Computed values

CdF2 in Pnma, +3% equibiaxial strain in (010), other strain components zero / DFT (PBEsol) / electron band mass 0.33 m_e; vs measured: unstrained CdF2 (Fm-3m): electron mass 0.4 m_e
In2AlP2As in P3m1, (0001) plane strained biaxially by -0.8% / hybrid DFT (HSE06) / electron band mass 0.11 m_e
Pb3Mg3S2Se4 in P-3m1 / HLE16 / electron band mass 0.69 m_e
MgScInSiO6 in R3 / vdW-DF-cx / electron band mass 0.41 m_e
Hg3Bi2S2Cl8 in C2/m, +1.6% equibiaxial strain in (100), other strain components zero / DFT (LDA) / electron band mass 1.18 m_e
CdZnSnO4 in Pmma / DFT (PBEsol) / electron band mass 0.15 m_e
oxammite (C2H10N2O5), +2.4% equibiaxial strain in (100), other strain components zero / rVV10 / electron band mass 1.80 m_e
CdTeO4 in Pmn21 / DFT (LDA) / electron band mass 0.24 m_e
MnGeBr4 in C2/m / r2SCAN+rVV10 (remark: doubtful) / electron band mass 1.64 m_e
AgBaCoH6 in F-43m / WC / electron band mass 0.94 m_e
CHF3 in P63, at 8 GPa / rVV10 (remark: doubtful: two programs disagree under rVV10) / electron band mass 3.10 m_e
Al6PAs5 in R3 / DFT (PBEsol) / electron band mass 0.30 m_e
Rb2KAg3Sb2 in R-3m, (10-10) plane strained biaxially by -2% / DFT (r2SCAN) (remark: doubtful) / electron band mass 0.36 m_e
HP1-SiS2, -3.6% uniaxial deformation along [001] / GLLB-SC / electron band mass 0.76 m_e
BaLa2Nb2O9 in I4/mmm, +1% uniaxial deformation along [100] / DFT (PBEsol) / electron band mass 0.42 m_e
COTe in R3m, +1% uniaxial deformation along [11-20] / TASK (remark: doubtful) / electron band mass 1.74 m_e
Ba3As2S8 in P-3m1 / DFT (r2SCAN) / electron band mass 0.41 m_e
PdTe2Br6 in P-1 / SCAN+rVV10 / electron band mass 0.80 m_e
ZrFe2Sn in Fm-3m / DFT (r2SCAN) (remark: doubtful: a missing or small moment may come from starting with too little spin, or none) / electron band mass 1.14 m_e
AgAlGeO4 in I-4, +2.4% equibiaxial strain in (001), other strain components zero / SCAN / electron band mass 0.48 m_e
CsAlAsH in P3m1, (0001) plane strained biaxially by +1.6% / SCAN / electron band mass 0.19 m_e
BaGa4O7 in Pmn21, +1% equibiaxial strain in (001), other strain components zero / DFT (r2SCAN) / electron band mass 0.35 m_e
ordered Si0.5Ge0.5 in P-6m2, (10-10) plane strained biaxially by -0.75% / DFT (PBEsol) (remark: doubtful: the gap is so narrow that the bands may be inverted) / electron band mass 0.31 m_e
Ba3Mo2O9 in R-3m / DFT (r2SCAN) / electron band mass 1.08 m_e